Calculated properties

Q: What does ωB97M-V/SMD//B3LYP-D4 with 12 explicit outer waters give for the aqueous species Co(C$_6$H$_{15}$NO$_3$)(H$_2$O)$_2$²⁺ (octahedral, quartet, ligand bound by 3 alcohol OH and 1 amine N, protonated at coordinated alcohol O ×3; ligand, in any protonation state: triethanolamine)?
A: The total IAO charge of the explicit outer hydration shell is 0.44 e.